| crystal | symmetry | system | theory | density of states within about 0.4 eV of the Fermi level [states/eV per atom] |
|---|---|---|---|---|
| CoCuAl6 | Pmmm | neutral cobalt-site vacancy, 32-atom cell | DFT (r2SCAN) | 0.404 |
| Sr4CaB3N6 | Im-3m | oxygen replacing nitrogen, 1 in 12 | vdW-DF-cx | 0.149 |